First-principles data

WC gives Li4SeS (space group No. 123) a mixing energy relative to Li2S and Li2Se in the Fm-3m structure of 5.965 meV atom⁻¹.